hybrid DFT (HSE06) gives Mo₃N₄Ta (P-3m1) a volume of 10.0 Å³/atom.